* IrKRbF<sub>6</sub> (No. 149): HSE06 computed min. direct gap 2.26 eV
* CeLiNa<sub>2</sub>Br<sub>6</sub> (No. 14): HSE06 computed min. direct gap 4.82 eV